DFT results

Task: estimate the r2SCAN result for cubic AgNa$_3$O (Pm$\bar{3}$m).
Answer: volume 19.4 Å³ per atom